Simulation summary

Task: estimate the HISS+SOC result for a (101) slab of Ba4SnP [P4/mmm, #123] (18.2-Å-thick slab).
Answer: theoretical band-gap energy 0.0 eV

Q: What does r²SCAN give for a (110) slab of TiRu3P2 [Pmc21, #26] (9.8-Å-thick slab)?
A: The average distance from each atom to its closest neighbor is 2.320 Å, the distance between the top and bottom atomic planes of the slab is 8.352 Å and the minimum nearest-neighbour distance is 2.200 Å.

Task: estimate the GGA-PBEsol result for a (11-20) slab of In2Ga2STe3 [R3m, #160] (6.2-Å-thick slab).
Answer: average distance from each atom to its closest neighbor 2.670 Å, distance between the top and bottom atomic planes of the slab 4.698 Å and minimum nearest-neighbour distance 2.351 Å

Q: What does r²SCAN give for a (001) slab of Ti4CSb2 (with a thickness of about 14 Å, orientation given in the ordered crystal's own axes)?
A: The density of states N(E) averaged over approximately E_F ± 0.2 eV is 0.881 states/eV per atom.

Task: estimate the HSE result for neutral Ba_{Al} in BaMnAl3 [Pm-3m, #221] (40-atom cell, chemical potentials of the pure elements) (remark: doubtful: it includes the strain energy of another functional's geometry).
Answer: formation energy E_f 2.8 eV

Task: estimate the r2SCAN+D3(BJ)-ATM result for Bi3Sb3Se2Te7 [P3m1, #156].
Answer: theoretical largest eigenvalue gap in the neighborhood of the Fermi level 0.351 eV and theoretical HOMO-LUMO gap 0.351 eV

Q: What does r²SCAN give for the (100) surface of YFeB [P4/nmm] (12.3 Å film) (remark: doubtful)?
A: The work function is 3.8 eV.

Q: What does GGA-PBEsol give for a (001) slab of ReTe2 [Pa-3, #205] (6.5-Å-thick slab)?
A: The work function is 4.0 eV.

Task: estimate the GGA-PBEsol result for a neutral N vacancy (site 1 of 3) in In4N3P [Pm] (32-atom cell).
Answer: theoretical HOMO-LUMO gap 0.000 eV

Q: What does HSE give for a (010) slab of MgCd3Te4 [Cm, #8] (6.9-Å-thick slab)?
A: The surface energy per unit area is 0.2 J m-2.

Task: estimate the r2SCAN+rVV10 result for Al_{Ga} in V5Ga2Si [I4/mcm, #140] (with 25% aluminum).
Answer: density of states N(E) averaged over approximately E_F ± 0.4 eV 0.554 states/eV per atom

Q: What does HSE give for C_{N} in MAX-phase Ti2GaN (with 25% carbon)?
A: The density of states N(E) averaged over approximately E_F ± 0.4 eV is 0.298 states/eV per atom.

Q: What does HSE give for In2Al3Sb5 [Imm2, #44]?
A: The V/N is 31 Å^3/atom.

Task: estimate the HSE result for AgAl [Fmm2, #42].
Answer: density of states N(E) averaged over approximately E_F ± 0.4 eV 0.303 states/eV per atom

Q: What does GGA-PBEsol give for a (010) slab of MgCdS2 (approximately 13 Å thick)?
A: The valence band maximum below the vacuum level is 5.3 eV.

Q: What does PET-OMat-S (machine-learned potential) give for neutral V_{N} in HfZrCN [I-4m2, #119] (32-atom cell, chemical potentials of the pure elements)?
A: The formation energy E_f is 3.6 eV.

Q: What does BLYP give for Cr3Au5 [Cmmm, #65] (remark: not the ground state)?
A: The density of states N(E) averaged over approximately E_F ± 0.4 eV is 0.834 states/eV per atom, the spin polarization near E_F is 43.94 % and the maximum local spin moment is 3.746 Bohr magnetons.

Task: estimate the AM05 result for Co3Ni [P-6m2].
Answer: net magnetic moment μ 1.3 μ_B/atom

Task: estimate the optB86b-vdW result for BaPd4Ge4 [I4/m].
Answer: density of states N(E) averaged over approximately E_F ± 0.2 eV 0.312 states/eV per atom

Task: estimate the r2SCAN-L result for CsK2InBr4 [I4/mmm, #139].
Answer: hole effective mass (harmonic mean over directions) 0.535 m₀

Q: What does HSE give for ZrRuPdGa [I-4m2, #119] (remark: doubtful: it includes the strain energy of another functional's geometry)?
A: The ΔE_f is -0.8 eV per atom.

Task: estimate the HSE result for Si_{Se} (3-fold site) in Bi2Se3O10 [C2/c, #15] (1 of 6 replaced).
Answer: theoretical largest eigenvalue gap in the neighborhood of the Fermi level 5.049 eV and theoretical HOMO-LUMO gap 5.049 eV

Task: estimate the r2SCAN+rVV10 result for Mg_{In} in AuAg3In [R3m, #160] (1 of 7 replaced) (remark: doubtful).
Answer: ΔE_sub -0.7 eV

Q: What does r²SCAN give for a (100) slab of Au4InSnSb2 [I4/mmm, #139] (5.6-Å-thick slab)?
A: The work function is 4.4 eV.

Task: estimate the GGA-PBEsol result for WMoNbC3 [Pm, #6] (remark: doubtful: it relaxed to a cell whose proportions differ from the given one's by over 8%).
Answer: Debye temperature from elastic constants 661.8 K

Task: estimate the r²SCAN result for the (100) surface of TiVN [P4/nmm] (7.5 Å film).
Answer: density of states N(E) averaged over approximately E_F ± 0.2 eV 0.682 states/eV per atom

Task: estimate the HSE result for V6PtAl [Pm-3, #200].
Answer: density of states N(E) averaged over approximately E_F ± 0.4 eV 0.705 states/eV per atom

Task: estimate the r²SCAN result for Mn4Rh4Co3IrSi4 [P-43m].
Answer: ΔE_f -0.6 eV per atom

Task: estimate the HSE06+D3(BJ) result for neutral V_{Se} (site 5 of 8) in ZrSn4S2Se8 [P1, #1] (30-atom supercell).
Answer: theoretical largest eigenvalue gap in the neighborhood of the Fermi level 0.740 eV and theoretical HOMO-LUMO gap 0.000 eV

Q: What does vdW-DF3-opt1 give for the (110) surface of Ca2Nb2O7 [C2/m] (5.5 Å film) (remark: doubtful: it includes the strain energy of another functional's geometry)?
A: The surface energy per unit area is 0.9 J m-2.

Q: What does r²SCAN give for La3Ag2NiGa3 [P-62m]?
A: The V/N is 22 Å^3/atom.

Q: What does MS-PBEl give for a (100) slab of CaMgSb [I4/mmm, #139] (4.4-Å-thick slab) (remark: doubtful: it includes the strain energy of another functional's geometry)?
A: The surface energy per unit area is 0.7 J m-2.